Simulation summary

- AgCaFTe (space group P4/nmm): r²SCAN volume per atom 20.8 A^3/atom
- F6MgRbTl (space group Imma): r²SCAN volume per atom 17.2 A^3/atom
- Co3P4Y2 (space group P-4m2): r²SCAN volume per atom 14.9 A^3/atom
- Cu4GaY (space group F-43m): r²SCAN volume per atom 14.6 A^3/atom
- Ba3NSn (space group P63/mmc): r²SCAN+rVV10 volume per atom 33.7 A^3/atom
- Ba2O6PuTh (space group I4/m): r²SCAN volume per atom 17.5 A^3/atom
- Er2Na3Te6Tm (space group C2/m): r²SCAN+rVV10 volume per atom 30.4 A^3/atom
- Au5Zn3 (space group Cmmm): r²SCAN volume per atom 16.2 A^3/atom